* apatite-type Ba$_5$Mn$_3$O$_{12}$F: r2SCAN+U other spins edge below the valence band top 0.03 eV, other spins edge above the conduction band bottom 0.03 eV
* Fr2RbCeCl6 (space group Fm-3m): r2SCAN+U other spins edge below the valence band top 2.46 eV, other spins edge above the conduction band bottom 0.81 eV
* Tutton salt Tl$_2$Co(SeO$_4$)$_2$·6H$_2$O: r2SCAN+U other spins edge below the valence band top 0.37 eV, other spins edge above the conduction band bottom 0.06 eV
* V$_3$SeI$_3$Br$_4$ (space group P1, #1): r2SCAN+U+rVV10 other spins edge below the valence band top 0.15 eV, other spins edge above the conduction band bottom 1.36 eV
* UOIBr (space group Pc, #7): r2SCAN+rVV10 other spins edge below the valence band top 0.41 eV, other spins edge above the conduction band bottom 0.85 eV
* Ba$_3$YbInS$_6$ (space group R-3c, #167): r2SCAN+rVV10 other spins edge below the valence band top 0.05 eV, other spins edge above the conduction band bottom 2.82 eV
* ordered K$_{0.5}$Li$_{0.5}$NpCl$_4$ (space group P-1, #2): r2SCAN+U other spins edge below the valence band top 2.02 eV, other spins edge above the conduction band bottom 0.75 eV
* KPuS$_2$ (space group R-3m, #166): r2SCAN+rVV10 other spins edge below the valence band top 2.13 eV, other spins edge above the conduction band bottom 0.99 eV